Compound; System; Theory; Remark; Result
bulk AlAs (F-43m) in which 1.56% of the aluminum sites are occupied by magnesium (impurity density 3.4×10²⁰ cm⁻³); periodic charge-neutral doping, pristine r2SCAN lattice constants, SOC not included; LAK on r²SCAN geometries; not checked against measurements; "Fermi level penetration into the valence band (rigid bands of the pure host, same hole density) 0.092 eV; density of states at the Fermi energy for a rigid-band model of the pristine host with equal hole density 5.5e+21 per eV per cm³"
γ-InSe (R3m) with 2 % of the Se atoms substituted by P, i.e. 3.4×10²⁰ P per cm³; bulk layered host, neutral dopants in periodic supercell geometry at the site neighboring 3 In (bottom half of the layer in z), lattice held at undoped r2SCAN+rVV10 values, site sym. 3m, w/o SOC; LAK on r²SCAN+rVV10 geometries; "not checked against measurements; another form is close in energy, and other methods may prefer it"; "VBM position above EF 0.204 eV; height of the conduction-band minimum (CBM) above the Fermi energy 1.298 eV"
GaAlAs2:Zn (P-4m2, 12.5% of Al sites, [Zn] = 1.4×10²¹ cm⁻³); ordered alloy, neutral dopants in a periodic supercell, undoped r2SCAN lattice parameters, without SOC; HSE06 on r²SCAN geometries; not checked against measurements; distance of EF below the VB edge (undoped host, equal number of holes, jellium countercharge) 0.297 eV
GaAs (F-43m) with Ca on 3.12% of the Ga sites (6.9×10²⁰ cm⁻³); periodic array of neutral dopants, at the undoped r2SCAN lattice, no spin-orbit coupling; r2SCAN; not checked against measurements; "Fermi level penetration into the valence band (rigid bands of the pure host, same hole density) 0.225 eV; density of states at the Fermi energy for a rigid-band model of the pristine host with equal hole density 4.7e+21 per eV per cm³"
bulk AlSb (F-43m) in which 3.12% of the antimony sites are occupied by silicon (impurity density 5.4×10²⁰ cm⁻³); regular array of uncharged dopant atoms, r2SCAN+rVV10-optimized cell of the undoped host, spin-orbit effects omitted; HSE06 on r²SCAN geometries; not checked against measurements; "Fermi level penetration into the valence band (rigid bands of the pure host, same hole density) 0.177 eV; density of states at the Fermi energy for a rigid-band model of the pristine host with equal hole density 4.6e+21 per eV per cm³"
bulk CdTe (F-43m) in which 6.25% of the cadmium sites are occupied by sodium (impurity density 9.0×10²⁰ cm⁻³); regular array of uncharged dopant atoms, r2SCAN+rVV10-optimized cell of the undoped host, spin-orbit effects omitted; TASK on r²SCAN geometries; not checked against measurements; distance of EF below the VB edge (undoped host, equal number of holes, jellium countercharge) 0.198 eV
GaP (F-43m) with 6.25% of the Ga atoms replaced by Zn (1.5×10²¹ cm⁻³); periodic charge-neutral doping, pristine r2SCAN lattice constants, SOC not included; HSE06 on r²SCAN geometries; not checked against measurements; distance of EF below the VB edge (undoped host, equal number of holes, jellium countercharge) 0.346 eV
AlAs (F-43m) with 6.25% of the As atoms replaced by C (1.4×10²¹ cm⁻³); periodic charge-neutral doping, pristine r2SCAN lattice constants, SOC not included; r2SCAN; not checked against measurements; "Fermi level penetration into the valence band (rigid bands of the pure host, same hole density) 0.228 eV; density of states at the Fermi energy for a rigid-band model of the pristine host with equal hole density 9e+21 per eV per cm³"
BAs (F-43m) with 6.25% of the As atoms replaced by Si (2.3×10²¹ cm⁻³); periodic charge-neutral doping, pristine r2SCAN lattice constants, SOC not included; TASK on r²SCAN geometries; not checked against measurements; "Fermi level penetration into the valence band (rigid bands of the pure host, same hole density) 0.669 eV; density of states at the Fermi energy for a rigid-band model of the pristine host with equal hole density 5.8e+21 per eV per cm³"
cubic BN (F-43m) with C on 6.25% of the N sites (5.3×10²¹ cm⁻³); periodic array of neutral dopants, at the undoped r2SCAN lattice, no spin-orbit coupling; LAK on r²SCAN geometries; not checked against measurements; distance of EF below the VB edge (undoped host, equal number of holes, jellium countercharge) 0.511 eV
SiGe (F-43m) with 6.25% of the Si atoms replaced by Cd (1.5×10²¹ cm⁻³); ordered alloy, neutral dopants in a periodic supercell, undoped r2SCAN lattice parameters, without SOC; HSE06 on r²SCAN geometries; not checked against measurements; distance of EF below the VB edge (undoped host, equal number of holes, jellium countercharge) 0.686 eV
P-4m2 GaAlAs2 with 6.8×10²⁰ Be atoms/cm³ occupying 6.25% of the Al positions; ordered alloy, neutral dopants in a periodic supercell, undoped r2SCAN lattice parameters, without SOC; TASK on r²SCAN geometries; not checked against measurements; "Fermi level penetration into the valence band (rigid bands of the pure host, same hole density) 0.192 eV; density of states at the Fermi energy for a rigid-band model of the pristine host with equal hole density 5.7e+21 per eV per cm³"
bulk CdTe (F-43m) in which 3.12% of the cadmium sites are occupied by copper (impurity density 4.5×10²⁰ cm⁻³); regular array of uncharged dopant atoms, r2SCAN+rVV10-optimized cell of the undoped host, spin-orbit effects omitted; r2SCAN; not checked against measurements; "VBM position above EF 0.099 eV; height of the conduction-band minimum (CBM) above the Fermi energy 1.208 eV"
BAs (F-43m) with 6.25% of the As atoms replaced by C (2.3×10²¹ cm⁻³); periodic charge-neutral doping, pristine r2SCAN lattice constants, SOC not included; HSE06 on r²SCAN geometries; not checked against measurements; distance of EF below the VB edge (undoped host, equal number of holes, jellium countercharge) 0.612 eV
bulk CdTe (F-43m) in which 3.12% of the tellurium sites are occupied by phosphorus (impurity density 4.5×10²⁰ cm⁻³); regular array of uncharged dopant atoms, r2SCAN+rVV10-optimized cell of the undoped host, spin-orbit effects omitted; r2SCAN; not checked against measurements; "Fermi level penetration into the valence band (rigid bands of the pure host, same hole density) 0.126 eV; density of states at the Fermi energy for a rigid-band model of the pristine host with equal hole density 5.4e+21 per eV per cm³"
Si:Zn (Fd-3m, 3.12 at.% substitutional, N_Zn = 1.5×10²¹ cm⁻³); periodic charge-neutral doping, pristine r2SCAN lattice constants, SOC not included; r2SCAN; not checked against measurements; "Fermi level penetration into the valence band (rigid bands of the pure host, same hole density) 0.601 eV; density of states at the Fermi energy for a rigid-band model of the pristine host with equal hole density 8.7e+21 per eV per cm³"
P-4m2 GaAlAs2 with 3.4×10²⁰ C atoms/cm³ occupying 1.56% of the As positions; ordered alloy, neutral dopants in a periodic supercell, undoped r2SCAN lattice parameters, without SOC; r2SCAN; not checked against measurements; distance of EF below the VB edge (undoped host, equal number of holes, jellium countercharge) 0.121 eV
ZnTe (F-43m) with As on 3.12% of the Te sites (5.6×10²⁰ cm⁻³); periodic array of neutral dopants, at the undoped r2SCAN+rVV10 lattice, no spin-orbit coupling; LAK on r²SCAN geometries; not checked against measurements; distance of EF below the VB edge (undoped host, equal number of holes, jellium countercharge) 0.161 eV
InSb (F-43m) with Mg on 3.12% of the In sites (4.5×10²⁰ cm⁻³); periodic array of neutral dopants, at the undoped r2SCAN+rVV10 lattice, no spin-orbit coupling; r2SCAN; not checked against measurements; distance of EF below the VB edge (undoped host, equal number of holes, jellium countercharge) 0.199 eV
InSb (F-43m) with Cd on 3.12% of the In sites (4.5×10²⁰ cm⁻³); periodic array of neutral dopants, at the undoped r2SCAN+rVV10 lattice, no spin-orbit coupling; r2SCAN; not checked against measurements; distance of EF below the VB edge (undoped host, equal number of holes, jellium countercharge) 0.199 eV
AlAs (F-43m) with Be on 1.56% of the Al sites (3.4×10²⁰ cm⁻³); periodic array of neutral dopants, at the undoped r2SCAN lattice, no spin-orbit coupling; LAK on r²SCAN geometries; not checked against measurements; "VBM position above EF 0.091 eV; height of the conduction-band minimum (CBM) above the Fermi energy 2.236 eV"
GaSb (F-43m) with 6.25% of the Ga atoms replaced by Zn (1.1×10²¹ cm⁻³); regular array of uncharged dopant atoms, r2SCAN+rVV10-optimized cell of the undoped host, spin-orbit effects omitted; LAK on r²SCAN geometries; not checked against measurements; "Fermi level penetration into the valence band (rigid bands of the pure host, same hole density) 0.388 eV; density of states at the Fermi energy for a rigid-band model of the pristine host with equal hole density 4.7e+21 per eV per cm³"
InAlP2:Mg (P-4m2, 12.5% of Al sites, [Mg] = 1.4×10²¹ cm⁻³); ordered alloy, neutral dopants in a periodic supercell, undoped r2SCAN lattice parameters, without SOC; TASK on r²SCAN geometries; not checked against measurements; "VBM position above EF 0.263 eV; height of the conduction-band minimum (CBM) above the Fermi energy 2.850 eV"
bulk InSb (F-43m) in which 6.25% of the indium sites are occupied by cadmium (impurity density 9.0×10²⁰ cm⁻³); regular array of uncharged dopant atoms, r2SCAN+rVV10-optimized cell of the undoped host, spin-orbit effects omitted; r2SCAN; not checked against measurements; "Fermi level penetration into the valence band (rigid bands of the pure host, same hole density) 0.307 eV; density of states at the Fermi energy for a rigid-band model of the pristine host with equal hole density 4.8e+21 per eV per cm³"